First-principles data

When Hg2GeSe4 (I-4) (gap: HSE06, wavelength: 589, thickness: 500) is calculated with r²SCAN+rVV10 with independent particles and HSE06's gap, at long wavelengths, the static refractive index in the independent-particle approximation is 3.00 and the long-wavelength birefringence in the independent-particle approximation is 0.085.
We ran r2SCAN meta-GGA on Hf3Ni7 (P-1) and found that its ρ_calc is 11.87 g/cm^3, its decomposition energy ΔE_d (compound minus competing phases) is 37 meV/atom, its cohesion energy is 5.65 eV per atom and its DOS at the Fermi level is 0.60 per eV per atom.
We ran r2SCAN meta-GGA on ScTa2O6 (P321) and found that its calculated VBM–CBM gap is 0.00 eV.
We ran r2SCAN meta-GGA on Li2IrAl (F-43m) and found that its formation energy is -0.50 eV per atom.
We ran r²SCAN, against HSE06's band edges on a Zn_Ga center in monoclinic Ga2Se3 and found that its acceptor transition level relative to the valence band maximum is 0.56 eV, its distance of the deepest charge transition level from the closer band edge is 0.56 eV, its defect PL peak position is 1.32 eV and its classical carrier capture barrier ΔE_b is 1.88 eV.
When the (110) surface of PtSnSb (P2/m) is calculated with r2SCAN meta-GGA, the oxygen adsorption energy calculated with the r²SCAN functional is 0.72 eV, the *OH adsorption energy ΔE from r2SCAN is -0.18 eV and the r2SCAN adsorption energy of O relative to that of OH is 0.90 eV.
When YTi2Ga4 (I4/mmm) is calculated with DFT (PBEsol), the formation energy is -0.59 eV per atom.
When the (100) surface of Sc3Tl (Pm-3m) is calculated with r2SCAN meta-GGA (remark: on the Sc side of (100), next to Sc), the kinetic barrier to dissociation of surface-bound NH3 with the r2SCAN meta-GGA is 0.79 eV, the r2SCAN dissociative adsorption energy of NH3 (adjacent fragments) is -2.83 eV and the r²SCAN transition state energy for dissociative chemisorption of NH3 is -0.153 eV.